Simulation summary

compound & symmetry & case & experiment & method & result \\
\hline
orthorhombic MoW3 & Cmmm & - & - & PBEsol & a-axis lattice constant 3.145 Å; b-axis lattice constant 4.454 Å; length of lattice vector c 8.927 Å; ρ 17.20 g/cc; ⟨d_NN⟩ 2.725 Å \\
hexagonal W3NbS8 & P-6m2 & (0001) biaxial strain, ε = +1.2% & - & PBE+D3(BJ) & a-axis lattice constant 3.226 Å; length of lattice vector c 24.00 Å; ρ 6.914 g/cc; ⟨d_NN⟩ 2.429 Å; d_min(Nb–first shell) 2.449 Å; longest Nb bond length in the first coordination shell 2.449 Å \\
WMo3S6Se2 & Pm & +0.5% uniaxial strain along [010] & - & r²SCAN+D3(BJ) & a-axis lattice constant 5.535 Å; b-axis lattice constant 3.219 Å; length of lattice vector c 12.53 Å; ρ 6.114 g/cc; ⟨d_NN⟩ 2.419 Å; d_min(Se–first shell) 2.523 Å \\
In3GaO6 & R3 & +0.75% biaxial strain in the (0001) plane & - & PBEsol & a-axis lattice constant 5.420 Å; length of lattice vector c 14.09 Å; ρ 7.091 g/cc; ⟨d_NN⟩ 2.054 Å; d_min(O–first shell) 1.979 Å; longest O bond length in the first coordination shell 2.277 Å \\
orthorhombic Nb2TaN3 & Amm2 & uniaxial strain ε = +3% along [010] & - & PBEsol & a-axis lattice constant 2.851 Å; b-axis lattice constant 3.019 Å; length of lattice vector c 15.08 Å; ρ 10.46 g/cc; ⟨d_NN⟩ 2.207 Å; d_min(N–first shell) 2.192 Å \\
Zn2SeTe & R3m & at 3 GPa & - & PBEsol & a-axis lattice constant 4.078 Å; length of lattice vector c 19.98 Å; ρ 5.839 g/cc; ⟨d_NN⟩ 2.452 Å; average distance from the Zn site to its 4 nearest neighbors 2.500 Å \\
monoclinic CuCo & C2/m & uniaxial strain ε = +0.8% along [100] & - & PBE & a-axis lattice constant 9.159 Å; b-axis lattice constant 2.509 Å; length of lattice vector c 4.436 Å; ρ 8.855 g/cc; ⟨d_NN⟩ 2.454 Å; d_min(Cu–first shell) 2.470 Å \\
tetragonal TiZrBa2O6 & P4/mmm & - & - & PBEsol & a-axis lattice constant 5.756 Å; length of lattice vector c 4.106 Å; ρ 6.222 g/cc; ⟨d_NN⟩ 2.177 Å; d_min(Zr–first shell) 2.053 Å; longest Zr bond length in the first coordination shell 2.100 Å \\
Sr2ZrHfO6 & Amm2 & - & - & PBE & a-axis lattice constant 8.308 Å; b-axis lattice constant 5.872 Å; length of lattice vector c 5.905 Å; ρ 6.237 g/cc; ⟨d_NN⟩ 2.184 Å; d_min(O–first shell) 2.047 Å \\
rhombohedral AlGa6P3As4 & R3m & (0001) biaxial strain, ε = -1% & - & PBEsol & a-axis lattice constant 3.897 Å; length of lattice vector c 67.86 Å; ρ 4.678 g/cc; ⟨d_NN⟩ 2.386 Å; d_min(Ga–first shell) 2.352 Å; longest Ga bond length in the first coordination shell 2.447 Å \\
B2 NiAl & Pm-3m & - & a = 2.887 Å (298 K), density = 5.86 g/cm³ & r2SCAN & a-axis lattice constant 2.863 Å; ρ 6.064 g/cc; ⟨d_NN⟩ 2.479 Å; d_min(Al–first shell) 2.479 Å; longest Al bond length in the first coordination shell 2.479 Å \\
wurtzite BP & - & - & BP (cubic, F-43m): density = 2.97 g/cm³ & PBE & a-axis lattice constant 3.198 Å; length of lattice vector c 5.303 Å; ρ 2.954 g/cc; ⟨d_NN⟩ 1.963 Å; shortest B–X distance (X any atom) 1.963 Å \\